Calculated properties

Task: estimate the r2SCAN result for Ba solute in Ir at 750 K.
Answer: segregation free energy at grain boundaries (ΔF_seg) -3.466 eV, minimum segregation energy -3.731 eV and excess volume per solute atom 13.751 Å³

Task: estimate the r2SCAN+rVV10 result for W (110) on a MgWO4 (010) (wolframite type) substrate (remark: this method failed a lab check: a work of adhesion's change between two substrates).
Answer: work of separation W_sep 1.17 J/m^2, adhesion work (no more than twice the surface energy of the metal) 1.17 J/m^2 and equilibrium contact angle 134 deg

Q: What does HSE06 give for C substituting for Si at the type-B NiSi2(111)/Si(111) interface (1.95×10¹⁴ cm⁻²) (remark: another sort of site lies lower; a lone dopant may differ; an idealized interface; the same calculation in r2SCAN failed its lab check)?
A: The n-type SBH is 0.87 eV and the valence-band Schottky barrier is 0.28 eV.

Q: What does r2SCAN give for sevenfold CoSi2(001)/Si(001) interface with Sn substituted for Si (1.69×10¹⁴ cm⁻²) (remark: a lone dopant may differ; an idealized interface; this method failed its lab check)?
A: The change in electron barrier height upon doping is -0.02 eV.

Task: estimate the r2SCAN+rVV10 with dielectric-dependent hybrid r2SCAN band edges result for Fd-3m Ge(100) on I-42d MgGeP2(001) (remark: this method missed its lab check).
Answer: barrier height for holes going from Ge to MgGeP2 1.20 eV and barrier height for electrons going from MgGeP2 to Ge -0.45 eV

Q: What does r2SCAN with HSE06 band edges give for Hf5Ga3 deposited on H-terminated diamond (111) (remark: this method failed its lab check)?
A: The n-type Schottky barrier is 4.79 eV and the p-type Schottky barrier is 0.50 eV.

Task: estimate the r2SCAN with HSE06's opening result for amorphous SiO2/predominantly crystalline HfO2 with an oxide layer of 75% aluminum and 25% phosphorus (remark: a learned potential made the glass).
Answer: calculated band gap of the slab 4.879 eV

Task: estimate the r2SCAN+rVV10 result for a PtTe2/GaS van der Waals heterostructure.
Answer: interface binding energy 12.83 meV/Å^2, interfacial distance 3.625 angstrom and interface dipole (ID) 0.076 eV

Task: estimate the r2SCAN+rVV10 with HSE06 band edges result for a film of Bi2GeO5 (100) (Cmc21) on Cu2CdSnS4 (001) (I-42m).
Answer: barrier height for holes going from Bi2GeO5 to Cu2CdSnS4 -2.84 eV

Task: estimate the r2SCAN+rVV10 with HSE06 band edges result for the Al (110)/monolayer WS2 junction (remark: this method failed a lab check: a barrier's change between two contacts, against spectra).
Answer: n-type Schottky barrier 0.333 eV and p-type Schottky barrier 1.733 eV

Q: What does HSE06 give for NiSi(101)/Si(111) interface with Ge substituted for Si (1.95×10¹⁴ cm⁻²) (remark: an idealized interface; the same calculation in r2SCAN failed its lab check)?
A: The n-type SBH is 0.52 eV and the valence-band Schottky barrier is 0.64 eV.

Q: What does r2SCAN+rVV10 give for Pb (111) (Fm-3m) with a Zn (0001) (P63/mmc) overlayer?
A: The work of separation W_sep is 0.92 J/m^2, the shortest interatomic distance across the interface is 3.00 angstrom and the V_CPD is 0.68 eV.

Task: estimate the r2SCAN+rVV10 result for RbH (110) (Fm-3m) with a SmRh (110) (Pm-3m) overlayer.
Answer: shortest interatomic distance across the interface 1.72 angstrom and dipole-induced potential shift at the interface 2.83 eV

Q: What does r2SCAN+rVV10 give for Cu (111) on a BeO (10−10) (wurtzite type) substrate (remark: this method failed a lab check: a work of adhesion's change between two substrates)?
A: The work of separation W_sep is 0.68 J/m^2, the adhesion work (no more than twice the surface energy of the metal) is 0.68 J/m^2 and the equilibrium contact angle is 129 deg.

Task: estimate the r2SCAN+rVV10 result for PrH2 (111) (Fm-3m) with a Zr2InN (0001) (P63/mmc) overlayer.
Answer: work of separation W_sep 2.16 J/m^2, shortest interatomic distance across the interface 2.12 angstrom and V_CPD 1.78 eV

Q: What does r2SCAN+rVV10 give for Os (0001) on a Ta-terminated TaN (0001) (tungsten carbide structure) substrate?
A: The work of separation W_sep is 6.60 J/m^2, the adhesion work (no more than twice the surface energy of the metal) is 6.60 J/m^2, the equilibrium contact angle is 36 deg and the film–substrate separation is 2.30 angstrom.